compound  space group  system  functional  strain energy [meV/atom]  average in-plane stress (tensile positive) [GPa]
AgCuCdSnSeS3  P1  +3% biaxial strain in the (010) plane  PBEsol  9.200  2.128